DFT results

* TiMnFeSb [F-43m]: r2SCAN imaginary dielectric function ε2 (interband only) at 0.5 eV 46, imaginary dielectric function ε2 (interband only) at 0.75 eV 21, imaginary dielectric function ε2 (interband only) at 1 eV 18, imaginary dielectric function ε2 (interband only) at 1.25 eV 20, imaginary dielectric function ε2 (interband only) at 1.5 eV 23, imaginary dielectric function ε2 (interband only) at 2 eV 31
* B2 ScRu [Pm-3m]: r2SCAN plasma energy 7.64 eV, Fermi velocity vF (rms) 7.01 ×10⁵ m/s, λ × ρ0 6.48 ×10⁻¹⁶ Ω m²
* ZnNiSr [P-6m2]: r2SCAN σ_abs/V for a small spherical nanoparticle in water at λ = 400–700 nm 19 μm²/μm³, σ_abs/V for a small spherical nanoparticle in water at λ = 700–1350 nm 7.0 μm²/μm³
* BeBrCl [Ima2]: r2SCAN+rVV10 electron density-of-states effective mass 0.62 mₑ, effective density of states for electrons at room temperature 1.2e+19 cm⁻³, energy difference between the first and second conduction bands 0.09 eV, hole effective mass 5.0 mₑ, hole DOS effective mass 7.7 mₑ, effective DOS Nv (T = 300 K) 5.3e+20 cm⁻³
* Mg9Ca2Sr [R-3m]: r2SCAN first-neighbor distance r(Mg–Mg) 3.08 angstrom, Ca–Mg nearest-neighbor distance 3.60 angstrom, Sr–Mg nearest-neighbor distance 3.60 angstrom
* AlV2Ti [P4/mmm]: r2SCAN computed energy band gap 0.00 eV
* Sr3Mn2MoO9 [P-3m1]: r2SCAN+U imaginary dielectric function ε2 (interband only) at 0.5 eV 17, imaginary dielectric function ε2 (interband only) at 0.75 eV 7.6, imaginary dielectric function ε2 (interband only) at 1 eV 3.7, imaginary dielectric function ε2 (interband only) at 1.25 eV 4.5, imaginary dielectric function ε2 (interband only) at 1.5 eV 3.7, imaginary dielectric function ε2 (interband only) at 2 eV 4.2
* TcIBr3 [Cc]: r2SCAN+rVV10 effective mass of electrons 5.90 mₑ
* InSeO4F [C2/m]: r2SCAN electron density-of-states effective mass 0.48 mₑ, effective density of states for electrons at room temperature 8.2e+18 cm⁻³, energy difference between the first and second conduction bands 1.57 eV, hole effective mass 4.9 mₑ, hole DOS effective mass 9.3 mₑ, effective DOS Nv (T = 300 K) 7.1e+20 cm⁻³
* GeSF2 [Pnna]: r2SCAN+rVV10 energy offset between the first and second valence bands 0.00 eV
* IrSb3S6 [P2_1/m]: r2SCAN+rVV10 computed direct band gap 0.89 eV, computed Eg^SOC 0.74 eV
* CaLaCo4B4 [P4/mmm]: r2SCAN C11 302 GPa, C12 74.5 GPa, C13 59.7 GPa, C33 172 GPa, C44 62.3 GPa, C66 139 GPa
* Cu3Pt2Sr [P6/mmm]: r2SCAN number of electrons in occupied 5d states per Pt atom 9.4, barycentre of the filled part of the Pt 5d band referenced to the Fermi energy -2.74 eV, number of electrons in occupied 3d states per Cu atom 9.8, barycentre of the filled part of the Cu 3d band referenced to the Fermi energy -2.56 eV
* C8H12CaN2O8 [P21/c]: r2SCAN+rVV10 shifted to the HSE06 gap long-wavelength refractive index 1.64, optical dielectric constant 2.69, refractive index at a wavelength of 589 nm 1.66, long-wavelength birefringence 0.103, double refraction for 589 nm light 0.106, νd 51
* Si [Cm]: r2SCAN bulk modulus 87 GPa; vs experiment: Si (cubic diamond, Fd-3m): bulk modulus 98 GPa (298 K)
* SnCoFeTa [F-43m]: r2SCAN+SOC orbital contribution to the Ta magnetic moment with spins oriented along the a axis -0.003 μB, orbital contribution to the Fe magnetic moment with spins oriented along the a axis 0.024 μB, orbital contribution to the Co magnetic moment with spins oriented along the a axis 0.059 μB
* CsLiCe2S4 [Cmcm]: r2SCAN+rVV10 effective mass of electrons 1.00 mₑ
* tau7-Al3Fe2Si3: HSE06 computed energy band gap 0.00 eV
* Pt3IrMg4 [P4/mmm]: r2SCAN E_f -0.77 eV atom⁻¹
* Ba2Pd4SnAs3 [P-4m2]: r2SCAN number of electrons in occupied 5p states per Ba atom 6.0, barycentre of the filled part of the Ba 5p band referenced to the Fermi energy -13.27 eV, number of electrons in occupied 4d states per Pd atom 9.3, barycentre of the filled part of the Pd 4d band referenced to the Fermi energy -3.12 eV, number of electrons in occupied 5s states per Sn atom 1.6, barycentre of the filled part of the Sn 5s band referenced to the Fermi energy -7.24 eV
* Mo5W2V5 [C2/m]: r2SCAN mean atoms-in-molecules (AIM) charge on V 0.62 e, mean atoms-in-molecules (AIM) charge on W -0.68 e, mean atoms-in-molecules (AIM) charge on Mo -0.35 e
* Ru3PrB2 [P6/mmm]: r2SCAN ρλ product along the least favorable axis 12.4 ×10⁻¹⁶ Ω m²
* YbCmV2O8 [I-4m2]: HSE06 computed energy band gap 3.98 eV
* NiCoGd3 [C2/m]: r2SCAN number of electrons in occupied 3d states per Ni atom 8.9, barycentre of the filled part of the Ni 3d band referenced to the Fermi energy -1.89 eV